Computed values

* bare Ru(0001), reaction [C2H5S]* + Ru(tmm)(CO)3 → [C2H5S]Ru(tmm)(CO)2* + CO (Ru(tmm)(CO)3 = tricarbonyl(trimethylenemethane)ruthenium) at a full inhibitor layer of ethanethiol (bound by EtSH → C2H5S* + ½ H2; 6.3 per nm²), 1.57 nm² cell, gas at 10 Pa: transition-state theory on r2SCAN+rVV10 (remark: not checked against measurements; from a constrained structure, not a true saddle; the final products' energy is unknown; with estimated vibrations) log₁₀ of the net reaction rate per surface site (s⁻¹) at 150 °C, side reactions ignored -58.5, log₁₀ of the net reaction rate per surface site (s⁻¹) at 250 °C, side reactions ignored -47.6, log₁₀ of the net reaction rate per surface site (s⁻¹) at 350 °C, side reactions ignored -40.1
* methyl-functionalized amorphous SiO2 (model of SiOCH) with 2.8 Si-CH3/nm² and 1.4 OH/nm², reaction HCOOH → CH2O2(CH3)* (in which the surface's Si-C bond parts, with what it took from the surface in brackets), in-plane cell area 1.45 nm², pressure of the gas 10 Pa: transition-state theory on rev-vdW-DF2//r2SCAN+rVV10 (remark: this method missed its lab check on sticking probabilities; one patch of a glass that a learned potential made; the slab may have a lower form; with estimated vibrations) log₁₀ of the net reaction rate per surface site (s⁻¹) at 150 °C, side reactions ignored -29.9, log₁₀ of the net reaction rate per surface site (s⁻¹) at 250 °C, side reactions ignored -24.4, log₁₀ of the net reaction rate per surface site (s⁻¹) at 350 °C, side reactions ignored -20.6, log₁₀ of the net reaction rate per surface site (s⁻¹) at 450 °C, side reactions ignored -17.8
* amorphous Si3N4 surface with 4.3 NH2 nm⁻² and 4.3 NH nm⁻², reaction N-H* + MoO2Cl2 → N-MoO2Cl* + HCl at a full inhibitor layer of butyltrihydroxysilane (bound by Si(nBu)(OH)3 + NH2* → SiC4H11O3* + NH3; 3.4 per nm²), less one molecule per cell,, in-plane cell area 1.16 nm², pressure of the gas 10 Pa: transition-state theory on HSE06-D3(BJ)//r2SCAN+rVV10 (remark: not checked against measurements; an unconfirmed saddle; its edge-sharing tetrahedra may be unusually reactive; one patch of a glass that a learned potential made; the reference layer relaxed to a lower form; the separated products may be too high; the slab has a lower form; with estimated vibrations) log₁₀ of the net reaction rate per surface site (s⁻¹) at 250 °C, side reactions ignored 4.0, log₁₀ of the net reaction rate per surface site (s⁻¹) at 400 °C, side reactions ignored 3.6, log₁₀ of the net reaction rate per surface site (s⁻¹) at 550 °C, side reactions ignored 3.3
* clean tungsten (110) surface, reaction HfCp(NMe2)3 → C11H22HfN3* + H* (by C-H scission; HfCp(NMe2)3 = (cyclopentadienyl)tris(dimethylamido)hafnium), in-plane cell area 1.13 nm², pressure of the gas 10 Pa: transition-state theory on r2SCAN+rVV10 (remark: this method missed its lab check on sticking probabilities; assumes that the H is carried off; crowded by its periodic images; the adsorbed molecule has a nearly broken bond) log₁₀ of the net reaction rate per surface site (s⁻¹) at 150 °C, side reactions ignored -0.4, log₁₀ of the net reaction rate per surface site (s⁻¹) at 250 °C, side reactions ignored 1.7, log₁₀ of the net reaction rate per surface site (s⁻¹) at 350 °C, side reactions ignored 3.1, log₁₀ of the net reaction rate per surface site (s⁻¹) at 450 °C, side reactions ignored 3.8
* clean copper (111) surface, reaction CH3S* → CH3* + S* at a full inhibitor layer of methanethiol (bound by MeSH → CH3S* + ½ H2; 6.1 per nm²), slab cell with a surface area of 1.48 nm²: transition-state theory on rev-vdW-DF2//r2SCAN+rVV10 (remark: r2SCAN+rVV10 missed its lab check on layers' densities and losses; other bonds change too; the product can fall back, so it assumes a further step that takes 1 s; the products may lie far above their lowest places) log₁₀ of the net reaction rate per surface site (s⁻¹) at 150 °C, side reactions ignored -6.7, log₁₀ of the net reaction rate per surface site (s⁻¹) at 250 °C, side reactions ignored -5.4, log₁₀ of the net reaction rate per surface site (s⁻¹) at 350 °C, side reactions ignored -4.5, log₁₀ of the net reaction rate per surface site (s⁻¹) at 450 °C, side reactions ignored -3.9
* a-HfO2 slab with 6.7 surface OH per nm², reaction BuPO3H2 → PC4H10O3* + H* (BuPO3H2 = butylphosphonic acid), in-plane cell area 1.19 nm², pressure of the gas 10 Pa: transition-state theory on optB88-vdW//r2SCAN+rVV10 (remark: r2SCAN+rVV10 missed its lab check on sticking probabilities; no saddle was found; one patch of a glass that a learned potential made; the product can fall back, so it assumes a further step that takes 1 s) log₁₀ of the net reaction rate per surface site (s⁻¹) at 150 °C, side reactions ignored 4.3, log₁₀ of the net reaction rate per surface site (s⁻¹) at 250 °C, side reactions ignored 4.1, log₁₀ of the net reaction rate per surface site (s⁻¹) at 350 °C, side reactions ignored 1.0, log₁₀ of the net reaction rate per surface site (s⁻¹) at 450 °C, side reactions ignored -1.6
* TiN (100), bare, reaction [C5H9O2]* + MoO2Cl2 → Cl* + [C5H9O2]MoO2Cl* at a full inhibitor layer of pivalic acid (bound by tBuCOOH → C5H9O2* + ½ H2; 3.9 per nm²), less one molecule per cell,, in-plane cell area 1.78 nm², pressure of the gas 10 Pa: transition-state theory on rev-vdW-DF2//r2SCAN+rVV10 (remark: not checked against measurements; a higher saddle may lie on the way; an unconfirmed saddle; other bonds change too; the adsorbed precursor is ionized, so this holds only at about one per cell; the product can fall back, so it assumes a further step that takes 1 s; with estimated vibrations) log₁₀ of the net reaction rate per surface site (s⁻¹) at 250 °C, side reactions ignored -27.5, log₁₀ of the net reaction rate per surface site (s⁻¹) at 400 °C, side reactions ignored -24.8, log₁₀ of the net reaction rate per surface site (s⁻¹) at 550 °C, side reactions ignored -23.0
* clean molybdenum (110) surface, reaction MoO2Cl2 → MoO2Cl* + Cl* at a full inhibitor layer of 1,3-dimethylimidazol-2-ylidene (bound by IMe → C5H7N2* + ½ H2; 2.6 per nm²), in-plane cell area 1.54 nm², pressure of the gas 10 Pa: transition-state theory on optB88-vdW//r2SCAN+rVV10 (remark: not checked against measurements; an unconfirmed saddle; the inhibitors move aside, over an unknown barrier; with estimated vibrations) log₁₀ of the net reaction rate per surface site (s⁻¹) at 250 °C, side reactions ignored 4.2, log₁₀ of the net reaction rate per surface site (s⁻¹) at 400 °C, side reactions ignored 4.2, log₁₀ of the net reaction rate per surface site (s⁻¹) at 550 °C, side reactions ignored 4.1
* a-Al2O3 slab with 7.2 surface OH per nm², reaction [C4H9O3P]H* + MoOCl4 → [C4H9O3P]MoOCl3* + HCl at a full inhibitor layer of butylphosphonic acid (bound by BuPO3H2 + OH* → PC4H10O3* + H2O; 5.4 per nm²), less one molecule per cell,, in-plane cell area 1.11 nm², pressure of the gas 10 Pa: transition-state theory on HSE06-D3(BJ)//r2SCAN+rVV10 (remark: not checked against measurements; a chelated product may be lower; one patch of a glass that a learned potential made; the reference layer relaxed to a lower form; the slab has a lower form; with estimated vibrations) log₁₀ of the net reaction rate per surface site (s⁻¹) at 250 °C, side reactions ignored -3.7, log₁₀ of the net reaction rate per surface site (s⁻¹) at 400 °C, side reactions ignored -3.1, log₁₀ of the net reaction rate per surface site (s⁻¹) at 550 °C, side reactions ignored -2.6